Calculated properties

When Nb3V3Pt2 in Pmm2 is calculated with r2SCAN, the nearest neighbours (Nb–V) is 2.49 Å, the nearest neighbours (V–V) is 2.49 Å, the nearest neighbours (Nb–Nb) is 2.53 Å, the nearest neighbours (Nb–Pt) is 2.77 Å and the nearest neighbours (V–Pt) is 2.77 Å.
When LaOsN3 in P21/c is calculated with r2SCAN, the nearest neighbours (Os–N) is 1.75 Å and the nearest neighbours (La–N) is 2.50 Å.
When BaRh2Cu in R-3m is calculated with r2SCAN, the states at the Fermi level per eV per atom of its element (Ba 5d) is 0.11, the states at the Fermi level per eV per atom of its element (Rh 4d) is 1.45 and the states at the Fermi level per eV per atom of its element (Cu 3d) is 0.24.
We ran r2SCAN on LuCuSi in P63/mmc and found that its shear modulus is 65.1 GPa, its Young's modulus is 162 GPa, its Poisson ratio is 0.24, its density is 8.50 g/cm³, its hydrostatic bulk modulus is 99.1 GPa and its universal anisotropy index is 0.83.